Ba2AuGe (space group P21/m); r²SCAN; average Ba Bader charge 1.20 e; average Au Bader charge -1.22 e; average Ge Bader charge -1.17 e
CsAgPuCl5 (space group C2/c); r2SCAN+rVV10; saturation magnetic polarisation Js 0.22 T
Ag3Bi3S8Zr (space group #166); r²SCAN; energy separation between the two highest valence bands 0.20 eV
Fe2Pd8Sc (space group #12); r²SCAN; total magnetic moment per atom 0.71 μ_B/atom
FeB-type BMn; r²SCAN; ħω_p (intraband, unscreened) 2.79 eV; solar absorptivity of the opaque material 42 %; daylight transmission at 10 nm thickness 19 %; bandwidth of hyperbolic dispersion 0.00 eV; average interband dielectric loss factor ε″ over the 800–2500 nm band 39
Ag8CaCu4 (space group #139); r²SCAN; ε2^inter(0.5 eV) 70; ε2^inter(0.75 eV) 49; ε2^inter(1 eV) 30; ε2^inter(1.25 eV) 18; ε2^inter(1.5 eV) 8.8; ε2^inter(2 eV) 4.5
NaCePuCl6 (space group P42nm); r2SCAN+U; energy above hull (E_hull) 58 meV/atom; calculated density 3.66 g/cm3
CuNiSe3 (space group C2/m); r²SCAN; bandwidth of hyperbolic dispersion 0.00 eV; average interband dielectric loss factor ε″ over the 800–2500 nm band 35
Ca3CoNb2O9 (space group P21/c); r2SCAN+U; NN Nb–O separation 1.91 angstrom; NN Co–O separation 2.09 angstrom; NN Ca–O separation 2.33 angstrom
IrZn2Zr3 (space group #164); r²SCAN; zinc electric field gradient (Vzz) 0.31 ×10²¹ V/m²; electric field gradient asymmetry η at the zinc nucleus 0.00; abs(CQ) for Zn 0.917 MHz; Zn NQR frequency ν_NQR (highest line) 0.275 MHz
Sc5AuAl4 (space group P4/mmm); r²SCAN; total DOS at the Fermi energy calculated with SOC 0.49 per eV per atom
LiAsF6·H2O (space group Imma); r²SCAN; NN H–O separation 0.97 angstrom; NN As–F separation 1.73 angstrom; NN Li–F separation 2.03 angstrom
Li3YBr6 (space group C2/c); r2SCAN+rVV10 shifted to the HSE06 gap; 589 nm index of refraction with vibration direction nearly normal to (001) 1.87; RI at 589 nm (vibration direction 4° from a) 1.89; real part of the refractive index for E ∥ b at 589 nm 1.89
Y2MnCrO6 (space group P21/c); GW (G0W0@r2SCAN); theoretical VBM–CBM gap 1.99 eV
Ca2Ir2ZnGe3 (space group Cm); r²SCAN; C46 1.6 GPa
Bi2SeY3 (space group #164); r2SCAN+rVV10; ε2^inter(3 eV) 11; ε2^inter(5 eV) 9.1
K2NaNpO5 (space group Immm); r²SCAN; DOS effective mass md* of the conduction band 36 m_0; CB effective density of states at 300 K 5.5e+21 cm^-3; energy of the next conduction band above the lowest one 0.62 eV; hole effective mass 3.6 m_0; density of states effective mass of holes 6.1 m_0; valence-band effective DOS at 300 K 3.8e+20 cm^-3
IrNiRhRu (space group #160); r²SCAN; Drude plasma energy ħΩ_p 6.10 eV; rms electron group velocity at EF 4.07 ×10⁵ m/s; ρλ 6.07 ×10⁻¹⁶ Ω m²; lowest Drude plasma frequency 4.29 eV; plasma frequency along the direction where it is highest 6.83 eV; electrical resistivity times electron mean free path (ρ·λ) for transport along the best axis 4.93 ×10⁻¹⁶ Ω m²
μ-Nb7Ni6; r²SCAN; Nb 4d projected DOS at the Fermi level (states/eV per Nb atom) 0.95; Ni 3d projected DOS at the Fermi level (states/eV per Ni atom) 0.82
Al2S4Sr (space group #97); HSE; theoretical VBM–CBM gap 4.95 eV
Pb(HF2)2 (space group Fddd); r2SCAN shifted to the HSE06 gap with spin–orbit coupling; static refractive index n(0) 1.59; high-frequency dielectric constant 2.54; real refractive index (589 nm) 1.62; birefringence Δn at long wavelengths 0.046; double refraction for 589 nm light 0.046; Abbe coefficient 41
BiGe3Sc8Te4 (space group #166); r²SCAN; bulk modulus B 70 GPa
CoGeTe3 (space group #148); HSE; theoretical VBM–CBM gap 0.71 eV
MoN2 (space group #194); r²SCAN; average Mo Bader charge 1.70 e; average N Bader charge -0.85 e